Calculations on an ordered monolayer of the alkyne C14H26 (R-C≡CH → RCC* + ½ H2, R = dodecyl) on bare Co(0001) (3.81 molecules per nm², 1 per cell) with rev-vdW-DF2 (remark: this kind of calculation missed its lab check; such changes were mostly too negative) yield a work-function modification Δϕ due to the coating of -1.18 eV.
Calculations on an ordered monolayer of the sulfonic acid C4H10O3S (R-SO3H → RSO3* + H*, R = butyl, H* on a surface anion) on bare monoclinic HfO2(-111) (4.58 molecules per nm², 2 per cell) with optB88-vdW on rev-vdW-DF2 geometries (remark: this kind of calculation missed its lab check; such changes were mostly too negative) yield a coating-induced work function change Δφ from the vacuum level shift under flat-band conditions of -1.12 eV.
With BEEF-vdW on rev-vdW-DF2 geometries, we obtain for an ordered monolayer of the thiol C2H6S (R-SH → RS* + H*, R = ethyl, H* on a surface anion) on bare (101) surface of anatase TiO2 (5.17 × 10¹⁴ molecules/cm², 2 per cell) (remark: this kind of calculation missed its lab check; such changes were mostly too negative; protons moved, so the layer isn't quite the equation's product) a coating-induced work function change Δφ from the vacuum level shift under flat-band conditions of -1.32 eV.
With BEEF-vdW on rev-vdW-DF2 geometries, we obtain for an ordered monolayer of the amine C12H27N (R-NH2 → RNH2*, R = dodecyl) on W(110) (clean surface) (4.72 × 10¹⁴ molecules/cm², 1 per cell) (remark: this kind of calculation missed its lab check; such changes were mostly too negative) a work-function modification Δϕ due to the coating of -2.94 eV.
With rev-vdW-DF2, we obtain for an ordered monolayer of the thiol C8H18S (R-SH → RS* + ½ H2, R = octyl) on bare Ir(111) (5.24 molecules per nm², 1 per cell) (remark: this kind of calculation missed its lab check; such changes were mostly too negative) a work-function modification Δϕ due to the coating of -2.36 eV.
Calculations on an ordered monolayer of the phosphonic acid C6H2F5O3P (R-PO(OH)2 → RPO3H* + ½ H2, R = pentafluorophenyl) on Cu(111) (clean surface) (2.6 × 10¹⁴ molecules/cm², 1 per cell) with BEEF-vdW on rev-vdW-DF2 geometries (remark: this kind of calculation missed its lab check; such changes were mostly too negative) yield a work-function modification Δϕ due to the coating of 0.01 eV.
Calculations on an ordered monolayer of the thiol C6H6S (R-SH → RS* + ½ H2, R = phenyl) on bare Ru(0001) (4.54 molecules per nm², 2 per cell) with BEEF-vdW on rev-vdW-DF2 geometries (remark: this kind of calculation missed its lab check; such changes were mostly too negative) yield a work-function modification Δϕ due to the coating of -2.01 eV.
Calculations on an ordered monolayer of the thiol C10H5F17S (R-SH → RS* + ½ H2, R = 1H,1H,2H,2H-perfluorodecyl) on bare Au(111) (2.75 molecules per nm², 1 per cell) with optB88-vdW on rev-vdW-DF2 geometries (remark: this kind of calculation missed its lab check; without the metal adatoms that real thiolates bind; such changes were mostly too negative; noisy by about 0.05 eV; without the herringbone reconstruction) yield a work-function modification Δϕ due to the coating of -0.22 eV.
With optB88-vdW on rev-vdW-DF2 geometries, we obtain for an ordered monolayer of the phosphonic acid C18H39O3P (R-PO(OH)2 → RPO3H* + H*, R = octadecyl, H* on a surface anion) on clean (001) surface of monoclinic WO3 (1.84 × 10¹⁴ molecules/cm², 1 per cell) (remark: this kind of calculation missed its lab check; such changes were mostly too negative; protons moved, so the layer isn't quite the equation's product) a coating-induced work function change Δφ from the vacuum level shift under flat-band conditions of -1.12 eV.
With r2SCAN+rVV10 on rev-vdW-DF2 geometries, we obtain for an ordered monolayer of the phosphonic acid C4H11O3P (R-PO(OH)2 → RPO3* + H2, R = butyl) on pristine (100) face of TiN (3.2 × 10¹⁴ molecules/cm², 2 per cell) (remark: this kind of calculation missed its lab check; such changes were mostly too negative) a work-function modification Δϕ due to the coating of 1.04 eV.
Calculations on an ordered monolayer of the carboxylic acid C7H6O2 (R-COOH → RCOO* + H*, R = phenyl, H* on a surface anion) on clean (-111) surface of monoclinic ZrO2 (2.25 × 10¹⁴ molecules/cm², 1 per cell) with r2SCAN+rVV10 on rev-vdW-DF2 geometries (remark: this kind of calculation missed its lab check; such changes were mostly too negative) yield a coating-induced work function change Δφ from the vacuum level shift under flat-band conditions of -0.90 eV.
Calculations on an ordered monolayer of the thiol C18H38S (R-SH → RS* + ½ H2, R = octadecyl) on Mo(110) (clean surface) (4.09 × 10¹⁴ molecules/cm², 2 per cell) with optB88-vdW on rev-vdW-DF2 geometries (remark: this kind of calculation missed its lab check; such changes were mostly too negative; noisy by about 0.05 eV) yield a work-function modification Δϕ due to the coating of -1.93 eV.
Calculations on an ordered monolayer of the thiol C12H23F3S (R-SH → RS* + H*, R = 12,12,12-trifluorododecyl, H* on a surface anion) on pristine (111) face of Cu2O (3.23 × 10¹⁴ molecules/cm², 1 per cell) with rev-vdW-DF2 (remark: this kind of calculation missed its lab check; such changes were mostly too negative; a non-stoichiometric surface may be more stable; includes a rearrangement of the surface) yield a coating-induced work function change Δφ from the vacuum level shift under flat-band conditions of -0.53 eV.
Calculations on an ordered monolayer of the alkene C20H40 (Si-H* + R-CH=CH2 → Si-CH2CH2R*, R = octadecyl) on Si(111), with one H on each top Si atom (3.91 molecules per nm², 2 per cell) with r2SCAN+rVV10 on rev-vdW-DF2 geometries (remark: this kind of calculation missed its lab check; such changes were mostly too negative) yield a coating-induced work function change Δφ from the vacuum level shift under flat-band conditions of -0.75 eV.
Calculations on an ordered monolayer of the phosphonic acid C4H11O3P (R-PO(OH)2 → RPO3H* + ½ H2, R = butyl) on bare Ta(110) (4.35 molecules per nm², 1 per cell) with r2SCAN+rVV10 on rev-vdW-DF2 geometries (remark: this kind of calculation missed its lab check; such changes were mostly too negative) yield a work-function modification Δϕ due to the coating of -2.70 eV.
With r2SCAN+rVV10 on rev-vdW-DF2 geometries, we obtain for an ordered monolayer of the silanetriol C11H26O4Si (O-H* + R-Si(OH)3 → O-Si(OH)2R* + H2O, R = 11-hydroxyundecyl) on silanol-terminated (101) alpha-cristobalite SiO2 with 4.9 Q³ Si-OH sites per nm² (2.45 × 10¹⁴ molecules/cm², 1 per cell) (remark: this kind of calculation missed its lab check; such changes were mostly too negative; the silanes aren't cross-linked) a coating-induced work function change Δφ from the vacuum level shift under flat-band conditions of -0.61 eV.